DFT results

We ran PET-OMat-S (machine-learned potential) on a neutral missing Zn atom (v(Zn)) in BiY5Zn2 (space group I4/mcm, No. 140) (relative to the pure elements, supercell of 32 atoms) and found that its formation energy E_f is 1.49 eV. We ran HSE06 on neutral H in an interstitial position (H(i)) in CaIn2O6Sn (space group R3, No. 146) (relative to the pure elements, supercell of 30 atoms) (remark: doubtful: it includes the strain energy of another functional's geometry) and found that its formation energy E_f is 1.25 eV. When a neutral native Zn interstitial (Zn(i)) in Ga3Sr3Zn8 (space group P-1, No. 2) (relative to the pure elements, supercell of 28 atoms) is calculated with PET-MAD-S 1.6 (machine-learned potential), the formation energy E_f is -0.42 eV. When a neutral missing Se atom (v(Se)) (site 2 of 2) in Ge7S2Se2Te3 (space group Cm, No. 8) (relative to the pure elements, supercell of 56 atoms) is calculated with rSCAN (remark: doubtful: it includes the strain energy of another functional's geometry), the formation energy E_f is 2.69 eV. We ran PET-OMat-S (machine-learned potential) on a neutral Zn vacancy (site 2 of 2) in Ti12AgZn3 (space group P4/mmm) (32-atom cell, from the pure elements) and found that its formation energy E_f is 2.72 eV. When a neutral missing Pd atom (v(Pd)) in GaNiPdTi (space group F-43m, No. 216) (relative to the pure elements, supercell of 32 atoms) is calculated with PBEsol, the formation energy E_f is 1.16 eV. When a neutral missing O atom (v(O)) (site 2 of 2) in Mg2O6SbSc (space group R3, No. 146) (relative to the pure elements, supercell of 40 atoms) is calculated with r2SCAN, the formation energy E_f is 5.20 eV. We ran AM05 on neutral Ar in an interstitial position (Ar(i)) in CaGe2Ir2 (space group I4/mmm, No. 139) (relative to the pure elements, supercell of 25 atoms) (remark: doubtful: it includes the strain energy of another functional's geometry) and found that its formation energy E_f is 6.66 eV.